Computed values

At the r2SCAN+rVV10 level, tetragonal LaScSb (I4/mmm, #139) shows a magnetization of 0.24 T and an electron spin polarisation at εF of 25 %. According to r2SCAN meta-GGA, monoclinic Ba2SrPuO6 (P2_1/c, #14) has a magnitude of the Pu spin magnetic moment with spin-orbit coupling of 1.86 μB. At the r2SCAN+rVV10 level, monoclinic C13H11CdCl2NO5 (P2_1, #4) shows an average QTAIM charge of N of -1.36 e, an average QTAIM charge of H of 0.30 e, an average QTAIM charge of Cd of 1.27 e, an average QTAIM charge of C of 0.34 e, an average QTAIM charge of O of -1.25 e and an average QTAIM charge of Cl of -0.66 e. According to r2SCAN meta-GGA, tetragonal TiVPt2 (P4/mmm, #123) has a dNN(V–Pt) of 2.73 angstrom and a minimum Ti–Ti interatomic distance of 2.76 angstrom.